When CuAu-I-type MnPd (+1.8% shear, axes [100] and [001]) is calculated with GGA-PBE, the calculated energy band gap is 0.00 eV.
We ran rVV10 on PdSeS (Pca21) (+0.75% biaxial strain in the (001) plane) and found that its V/N is 21.6 A^3/atom.